- LaNiGa2 [Cmmm]: DFT (r2SCAN) longest La bond length in the first coordination shell 3.379 Å